Computed values

With HSE06, we obtain for the Au_{Si} defect in α-quartz silica (P3_221) (charge -2, spin 1/2, about C1 symmetry, nucleus: Au with 4 O at 1.97 to 2.38 Å, part of the defect and with the most spin) (remark: transition-metal guests' couplings missed their lab check; the orbital term is left out, and may be large) an isotropic HFCC of gold-197 of 464 MHz and an axial hyperfine constant b of the ¹⁹⁷Au nucleus (where A∥ = a + 2b) of 18.7 MHz.
Calculations on Ge–H bond cleavage in the germanium cluster model GeH(GeH3)2-H by OH⁻ in aqueous solution (3 further explicit waters, etchant at 1 mol/L, direct path with no adduct) with ωB97M-V/SMD//B3LYP-D4 (remark: this method missed its lab check; the change with temperature is unreliable; rough, as its top isn't a saddle; ωB97M-V's barriers for Ge and SiGe are far above those from measured etch rates) yield a free energy of activation ΔG_act (80 °C, max. rise from reactants or any prior minimum) of 131.0 kJ mol⁻¹ and a log10 of the pseudo-first-order Eyring rate constant per bond in s⁻¹ at 80 °C and 1 mol/L etchant of -6.5.
With r2SCAN+rVV10, we obtain for an unsupported (111) nanosheet comprising 5 cationic layers of orthorhombic Pbcn-HfO2 (indexed on a 4.9 × 5.7 × 5.2 Å cell, at +3% biaxial strain, bare) (remark: not checked against measurements) a cation-plane spacing d(1–2), numbered from the outermost plane, mean of top and bottom of 2.954 Å and a cation-plane spacing d(2–3), numbered from the outermost plane, mean of top and bottom of 2.959 Å.
Calculations on the gas-phase reaction HF + Si(NH2)3 → H + SiF(NH2)3 (second reactant: a molecular model of a K centre, which is a threefold Si with an unpaired electron; surface modeled: silicon nitride) with r2SCAN-D4//ωB97X-D3(BJ) (remark: not checked against measurements) yield an enthalpy change of the reaction at 298 K of -115.3 kJ mol⁻¹.
Calculations on an In atom (neighbours O at 2.05, 2.14, 2.15 and 2.44 Å; H at 1.81 Å; nearest metal Zn at 3.11 Å; 1.81 Å from the defect) at an O vacancy holding one H (charge 0; as H on metal; the missing O was bonded to 2 In and 1 Zn; nearest metals In at 1.9 Å, In at 2.2 Å, Zn at 2.4 Å, Ga at 3.4 Å and Ga at 3.6 Å) in non-crystalline InGaZnO4 with HSE06 on r2SCAN geometries (remark: not checked against measurements; a learned potential made the glass; it may ionize in a larger cell; this method's Ga and In couplings were 30 to 70% too small in two measured radicals; the isotropic part lacks core polarization; this form is never the stable one in HSE06) yield a ¹¹⁵In isotropic hyperfine coupling constant of 1437 MHz, a smallest-magnitude principal value of the ¹¹⁵In hyperfine tensor of 1399 MHz, a principal ¹¹⁵In hyperfine coupling constant of intermediate magnitude of 1400 MHz and a largest-magnitude principal value of the ¹¹⁵In hyperfine tensor of 1514 MHz.
With LAK on r2SCAN geometries, we obtain for an O atom (neighbours Zn at 1.92 Å (which has 4 O), Ga at 2.12 Å (4 O), In at 2.15 Å (6 O), In at 2.25 Å (6 O); 2.8 Å from the defect) at an O vacancy (charge +1; the missing O was bonded to 1 In and 2 Ga; nearest metals Ga at 1.9 Å, In at 2.6 Å, Ga at 2.8 Å, In at 3.2 Å and Ga at 3.5 Å) in amorphous In-Ga-Zn-O (In:Ga:Zn = 2:3:1) (remark: a learned potential made the glass; it may ionize in a larger cell; this form is never the stable one in HSE06) a s-projected atomic spin population (PAW sphere) of 0.009 electrons and an α minus β p-electron population in the atom's PAW sphere of 0.029 electrons.
With RPBE//rev-vdW-DF2, we obtain for the N2H4* → 2 NH2* step on Rh(111) bearing an adlayer of 2.0 CH2CHCH2/nm² (1.01 nm² cell) (remark: any barrier to entering the layer is left out) a transition-state energy relative to the gas-phase reactant of 0.05 eV.
Calculations on Ir self-diffusion along the coincidence interface of Ir(111) with two sheets of graphene (matched at 13:16 surface cells, rotated by 13.9°, graphene strained by -0.5% and -0.5%) with r2SCAN+rVV10 (remark: the same calculation in r2SCAN missed its lab check; an idealized interface) yield a Q along [-101] (formation + migration) of 2.00 eV, a Q along [1-21] (formation + migration) of 2.00 eV and an activation energy difference relative to bulk diffusion, along the easiest direction of -2.61 eV.
Calculations on the reaction SiCl3CH3(g) → SiCl2CH3* + Cl* (dissociative adsorption) at two neighbouring atoms of a step's edge (bare Si and bare Si) on otherwise H-covered 4H-SiC(000-1) with bilayer steps (2.62 nm² cell) with HSE06-D3(BJ)//r2SCAN+rVV10 (remark: r2SCAN+rVV10 missed its lab check on barriers; a barrierless path may exist; a higher saddle may lie on the way; a spin crossing wasn't calculated) yield a reverse activation energy of 3.04 eV.
Calculations on an adlayer of atomic Rh on Si-terminated MnP-type RhSi(011) (axes b < a < c) (1.58 nm² cell) with rev-vdW-DF2 yield a Φ(θ = 0.6 nm⁻²) of 4.74 eV and a Bader net charge per adsorbed species (mean) at 0.6/nm² of -0.63 e.
Calculations on the aqueous conversion of [In(N2H5)(OH)(H2O)4]³⁺ (octahedral, singlet, ligand bound by 1 amine N, protonated at amine N) to [In(N2H4)(H2O)6]³⁺ (pentagonal bipyramidal, singlet, ligand bound by 1 amine N) (balanced by liquid water; ligand, in any protonation state: hydrazine) with PBE0-D3(BJ)/SMD//B3LYP-D4 with no outer waters (remark: not checked against measurements) yield a standard Gibbs energy change (ΔG°, 25 °C) of 19.9 kJ mol⁻¹.
Calculations on the breaking of the Si-Ge bond in a cluster model of SiGe, SiH2(OH)-Ge(GeH3)3, on reaction with HF in the aqueous phase (3 further explicit waters, etchant at 1 mol/L, associative path) with PBE0-D3(BJ)/SMD//B3LYP-D4 (remark: this method missed its lab check; in ωB97M-V/SMD it lies below a neighboring minimum, so is no barrier from that side) yield a G(TS2) − G(separated reactants) for the Si–Ge bond-breaking step at 25 °C of 51.3 kJ mol⁻¹.
Calculations on one impact of a neutral 50 eV Ar atom on bare Cu(111) (incident along the normal, on a line that passes 0.71 Å from Cu at the top and 1.90 Å from Cu at the top, slab at 0 K, at the moment of the greatest force on the projectile) with r2SCAN (remark: not checked against measurements; one trajectory, not a mean) yield a potential energy relative to the slab at rest and the projectile at infinity of 23.87 eV.
With LDA, we obtain for w-Al0.83Sc0.17N:Ga with Ga at 50% of cation sites (stress-free, one quasi-random Ga24Al16Sc8N48 cell, uniform polarization reversal through the layered hexagonal structure) a Psp (half the switching charge along c) of 128.2 μC cm⁻².
Calculations on a C atom (bonded to 2 H and 2 C; one of 2 alike) of intact adsorbed Ru(EtCp)2 on uncovered (111) face of iridium (coverage 0.98 per nm²) with r2SCAN ΔSCF on r2SCAN+rVV10 geometries (remark: not checked against measurements; partly dissociated, with a bond stretched by over 18%; at best metastable, as a reacted form is lower; the hole is probably overscreened in this small cell; a charge-transfer final state, so the main line may lie higher) yield a core-level C 1s binding-energy shift (relative to C bonded to 2 H and 2 C in gaseous Ru(EtCp)2, after adding the adsorbate-free surface's work function) of 0.85 eV and a final-state (screening) part of the C 1s shift (relative to C bonded to 2 H and 2 C in gaseous Ru(EtCp)2, after adding the adsorbate-free surface's work function) of -1.16 eV.
Calculations on an O atom (neighbours Ga at 1.81 Å (which has 4 O), In at 2.14 Å (6 O), In at 2.16 Å (4 O); 2.74 Å from the defect) at an O vacancy holding two H (charge 0; as two H on metals; the missing O was bonded to 2 In, 1 Ga and 1 Zn; nearest metals Zn at 1.9 Å, Ga at 2.1 Å, In at 2.5 Å, In at 3.1 Å and In at 3.6 Å) in amorphous In-Ga-Zn oxide (In:Ga:Zn = 3:2:1) with HSE06 ΔSCF on r2SCAN geometries (remark: not checked against measurements; a learned potential made the glass) yield an O 1s BE shift vs. mean O BE of the defect-free film of -0.53 eV.
Calculations on the band of the antisymmetric C-H stretch of CH3 bonded to O (5 modes per cell) at the reacting site after the step N-H* + Hf(OMe)4 → N-Hf(OMe)3* + MeOH on β-Si3N4(0001) functionalized with NH2 at 6.0/nm² and NH at 6.0/nm² (1.5 nm² cell) with rev-vdW-DF2 (remark: not checked against measurements; the product may have lower forms) yield an infrared intensity per cell for polarization perpendicular to the surface of 46 km/mol.
Calculations on electron-impact dissociative attachment of SnCl2(NH2)2 gas forming SnCl(NH2)2 and Cl⁻ with CCSD(T)//ωB97X-D3(BJ) (remark: not checked against measurements) yield a 0 K thermochemical threshold energy of 0.30 eV.
Calculations on a Si dangling bond (backed by two N and one O) near the interface of Si4O5N2 on Si(001) (4.1 Å into the amorphous Si4O5N2 from interface 1, total charge 0, reaction: Si-Cl + H2O → Si-OH + HCl) with HSE06 (remark: one path at one site in one model; an end point may not be fully relaxed; not checked against measurements) yield a reverse activation energy of 0.77 eV.
Calculations on the I1-type BSF on (0001) in hexagonal hafnium (Hf) (P6_3/mmc) (under 2% tensile biaxial strain in the plane) with r2SCAN (remark: not checked against measurements) yield a fault energy per unit area of 214 mJ/m².
Calculations on non-polar orthorhombic (Pbcn) HfO2 with Co on 3.12% of the cation sites and compensating vacancies on 1.56% of the O sites (stress-free, one quasi-random Hf31CoO63 cell) with LDA (remark: not checked against measurements) yield an energy relative to the polar orthorhombic Pca2_1 phase of 132.4 meV per formula unit.
With PBEsol on r2SCAN geometries, we obtain for TiAlN2 (I41/amd) (an ordered alloy) a ΔEf of -1.51 eV atom⁻¹.
Calculations on thermal ALD of Ru on Ru(0001) from Ru(dmpd)2, then NH3, then H2 (doses: 10 Pa for 2 s then 100 Pa for 10 s then 100 Pa for 10 s, with 5 s purges, dmpd: 2,4-dimethylpentadienyl) with a mean-field microkinetic model on rev-vdW-DF2 (worse than guessing on published processes) (remark: this model missed its lab check; the model has no sink for the precursor's carbon, so any that stays limits growth; self-limited growth, with solid C favoured) yield a net Ru gain per ALD cycle at a substrate temperature of 200 °C of 0.23 atoms/nm² and a net Ru gain per ALD cycle at a substrate temperature of 300 °C of 0.52 atoms/nm².
With harmonic transition-state theory on RPBE//rev-vdW-DF2, we obtain for Cu(CH3C(O)CHC(CH2)O)* → Cu* + CH3C(O)CHC(CH2)O* on θ-CuAl2(001) (Al termination) a log10(kf/s⁻¹) at 200 °C of 10.8, a log10(kf/s⁻¹) at 300 °C of 11.1 and a log10(kf/s⁻¹) at 400 °C of 11.3.